compound & case & functional & remark & result \\
\hline
amorphous HfO2 with 6.7 F per nm² & reaction [C2H6N]* + MoO2Cl2 → Cl* + [C2H6N]MoO2Cl at a full inhibitor layer of (dimethylamino)trimethylsilane (bound by SiMe3(NMe2) + F* → C2H6N* + SiC3H9F; 2.5 per nm²), less one molecule per cell,, 1.19 nm² cell, gas at 10 Pa & transition-state theory on ωB97M-V//r2SCAN+rVV10 & not checked against measurements; one patch of a glass that a learned potential made; other bonds change too; the slab has a lower form; with estimated vibrations & log10 of the site-normalized net reaction rate in s⁻¹ at 250 °C, with competing channels neglected -9.7; log10 of the site-normalized net reaction rate in s⁻¹ at 400 °C, with competing channels neglected -7.8; log10 of the site-normalized net reaction rate in s⁻¹ at 550 °C, with competing channels neglected -6.5 \\
amorphous Si3N4 with surface densities of 4.3 NH2 and 4.3 NH per nm² & reaction N-H* + Ru(EtCp)(dmpd) → N-Ru(dmpd)* + EtCpH (Ru(EtCp)(dmpd) = (2,4-dimethylpentadienyl)(ethylcyclopentadienyl)ruthenium) at a full inhibitor layer of acetic acid (bound by AcOH + NH2* → C2H3O2* + NH3; 4.3 per nm²), lateral cell area 1.16 nm², under 10 Pa of gas & transition-state theory on r2SCAN+rVV10 & not checked against measurements; a spectator ligand has slipped on or left its metal; its edge-sharing tetrahedra may be unusually reactive; one patch of a glass that a learned potential made; the slab has a lower form; with estimated vibrations & log10 of the site-normalized net reaction rate in s⁻¹ at 150 °C, with competing channels neglected -32.6; log10 of the site-normalized net reaction rate in s⁻¹ at 250 °C, with competing channels neglected -26.7 \\
W(110) (clean surface) & reaction MoO2Br2 → MoO2Br* + Br*, lateral cell area 1.13 nm², under 10 Pa of gas & transition-state theory on optB88-vdW//r2SCAN+rVV10 & r2SCAN+rVV10 missed its lab check on sticking probabilities; a higher saddle may lie on the way; a lower, reacted state exists; the product can fall back, so it assumes a further step that takes 1 s; the saddle may be that of another motion & log10 of the site-normalized net reaction rate in s⁻¹ at 150 °C, with competing channels neglected 1.3; log10 of the site-normalized net reaction rate in s⁻¹ at 250 °C, with competing channels neglected 1.0; log10 of the site-normalized net reaction rate in s⁻¹ at 350 °C, with competing channels neglected 0.8; log10 of the site-normalized net reaction rate in s⁻¹ at 450 °C, with competing channels neglected 0.7 \\
bare Ru(0001) & reaction SiH(NMe2)3 → Si(NMe2)3* + H* (SiH(NMe2)3 = tris(dimethylamino)silane) at a full inhibitor layer of butanethiol (bound by BuSH → C4H9S* + ½ H2; 5.7 per nm²), 1.57 nm² cell, gas at 10 Pa & transition-state theory on r2SCAN+rVV10 & not checked against measurements; from a constrained structure, not a true saddle; the final products' energy is unknown; the inhibitors move aside, over an unknown barrier; with estimated vibrations & log10 of the site-normalized net reaction rate in s⁻¹ at 150 °C, with competing channels neglected -67.1; log10 of the site-normalized net reaction rate in s⁻¹ at 250 °C, with competing channels neglected -55.0; log10 of the site-normalized net reaction rate in s⁻¹ at 350 °C, with competing channels neglected -46.8 \\